DFT results

AlSb (space group F-43m), Ti on Al's site, with the pure elements as reservoirs by DFT-HSE06 (remark: a hybrid suits this metal reservoir poorly; not checked against measurements) → midgap formation energy 0.82 eV, favoured charge state with the Fermi energy at the middle of the band gap 0.00 e, formation energy (charge +1, Fermi level at VBM) 0.75 eV, formation energy (charge 0, Fermi level at VBM) 0.82 eV, formation energy (charge -1, Fermi level at VBM) 1.76 eV
β-Si3N4 (space group P63/m), interstitial Ta, charge -2, spin 1/2, about C1 symmetry, nucleus: Si with 4 N at 1.80 to 1.95 Å and 1 Ta at 2.46 Å, 2.46 Å from the atom with the most spin by DD-PBE0 on HSE06 geometries (remark: a lower, rearranged state exists) → Voronoi spin population of the atom 0.006 electrons
gaseous BH2Me, name: methylborane by B2GP-PLYP-D3(BJ)//ωB97X-D3(BJ) → vertical IE 11.93 eV, IE_ad 10.83 eV
aqueous Cl⁻ association ([Ge(H2O)4]²⁺ + Cl⁻ = [GeCl(H2O)2]⁺ + 2 H2O) by DLPNO-CCSD(T)/CBS//B3LYP-D4 plus ωB97M-V/SMD solvation with no outer waters (remark: the same calculation in ωB97M-V/SMD missed its lab check; the method's mean absolute error on like measurements is 9.5 log units) → base-10 logarithm of the binding constant K at 25 °C 17.5
near-interface V_O in a SiO2/Si3N4 stack, a-SiO2 side, 2.7 Å from interface 1, site with 2 Si nearest neighbors by DFT-HSE06 (remark: one site in one model; this method missed its lab check) → isotropic part of the 29Si hyperfine tensor at the atom with the largest spin, charge state -1 -1283.5 MHz
monoclinic ZrO2, Pt dopant on a Zr site by DFT-HSE06 (remark: a charge may not be stable; the carriers may be the host's own) → maximum stable charge state, q_max 2 e
a single Rh adatom at a B step (with a triangular microfacet), with W in every second site of its edge, of Rh(111) by r2SCAN+rVV10 (remark: this method missed its lab check on metal adatoms; the slab's magnetism may be an artefact; the added element's arrangement is assumed) → adsorption energy at the step foot, relative to the free atom (negative = bound) -5.649 eV
free pair of neutral calcium and barium atoms, lowest-energy state found, zero impact parameter, as a function of c.m. collision energy by scalar-relativistic LDA (remark: not checked against measurements; the basis may hold a barely bound electron too tightly) → minimum internuclear distance at a collision energy of 1000 eV 0.608 Å
free pair of neutral boron and rhenium atoms, lowest-energy state found, zero impact parameter, as a function of c.m. collision energy by scalar-relativistic r2SCAN (remark: not checked against measurements; lacks spin-orbit coupling, which matters here) → minimum internuclear distance at a collision energy of 1 eV 1.400 Å, minimum internuclear distance at a collision energy of 3 eV 1.345 Å, minimum internuclear distance at a collision energy of 10 eV 1.221 Å, minimum internuclear distance at a collision energy of 30 eV 1.048 Å, minimum internuclear distance at a collision energy of 100 eV 0.820 Å, minimum internuclear distance at a collision energy of 300 eV 0.615 Å
InAs:Al (F-43m, [Al] = 1.1×10²¹ cm⁻³, 6.25% of the In sublattice), ordered neutral dopants, r2SCAN+rVV10 lattice parameters of the pristine host, spin-orbit coupling neglected by DFT-r2SCAN (remark: the same calculation in HSE06 missed its lab check) → calculated Δ(EC − EV) on doping for the host-like band edges 0.064 eV
an O vacancy in amorphous Ga-Zn oxide (Ga:Zn = 1:2), 156-atom sample no. 3 by DFT-HSE06 (remark: a learned potential made the glass; not checked against measurements; the RPA puts such levels lower in energy) → depth of the thermodynamic transition level ε(+2/0) below the CBM, using the most stable site for each charge 0.30 eV
ScF3 (100) facet at its site of sixfold coordination, reaction Sc* + 3 F* + 2 HCl(g) → Sc vacancy + ScFCl2(g) + 2 HF(g) at a top Sc atom (originally bonded to 6 F), surface unit cell of 1.62 nm² by HSE06-D3(BJ)//r2SCAN+rVV10 (remark: r2SCAN+rVV10 missed its lab check on which materials etch; includes a rearrangement of the surface; the vacancy's form may be peculiar to r2SCAN+rVV10) → overall reaction energy per removed atom 5.21 eV